Calculated properties

r2SCAN run on Ca3MgAsSe2Cl [Immm] finished: directionally averaged hole effective mass (harmonic mean) = 0.613 m_e, maximum zone-centre vibrational frequency of the computational cell = 237.8 1/cm, energy of mixing ΔE_mix (reference states: Ca4AsSe2Cl and Mg4AsSe2Cl, both in space group I4/mmm) = 34.57 meV per atom
r2SCAN run on tetragonal AlB2N2P [I-4m2] finished: directionally averaged hole effective mass (harmonic mean) = 0.393 m_e
mTASK run on trigonal PbCdTe2 [P3m1] finished: directionally averaged hole effective mass (harmonic mean) = 0.644 m_e
r2SCAN run on CsRbYInO4 [P2/m] finished: directionally averaged hole effective mass (harmonic mean) = 1.200 m_e
r2SCAN run on trigonal ScIn2N3 [P-3m1] finished: directionally averaged hole effective mass (harmonic mean) = 0.429 m_e
PBEsol run on BaMg3O4 [Cmmm] finished: directionally averaged hole effective mass (harmonic mean) = 1.044 m_e
LDA run on rhombohedral LaBr2I [R-3m] finished: directionally averaged hole effective mass (harmonic mean) = 1.019 m_e
LDA run on trigonal ScInW2O8 [P-3m1] (remark: doubtful) finished: directionally averaged hole effective mass (harmonic mean) = 1.650 m_e
PBEsol run on trigonal Fr6Te2SeS [P3] finished: directionally averaged hole effective mass (harmonic mean) = 1.088 m_e, VRH shear modulus G = 6.06 GPa, VRH-averaged elastic modulus E = 15.80 GPa, maximum zone-centre vibrational frequency of the computational cell = 360.9 1/cm, energy of mixing ΔE_mix (reference states: Fr3TeSe and Fr3TeS, both in space group P-6) = 3.654 meV per atom, Hill-averaged Poisson ratio = 0.305
TM run on tetragonal AgPN2 [I-42d] finished: directionally averaged hole effective mass (harmonic mean) = 1.295 m_e
LDA+U run on trigonal CdZrSeO6 [P312] finished: directionally averaged hole effective mass (harmonic mean) = 2.722 m_e, VRH shear modulus G = 44.98 GPa, VRH-averaged elastic modulus E = 121.5 GPa, c11 = 274.5 GPa, c12 = 164.4 GPa
r2SCAN-L run on K2PtF4Cl2 [I4/mmm] (remark: doubtful) finished: directionally averaged hole effective mass (harmonic mean) = 2.224 m_e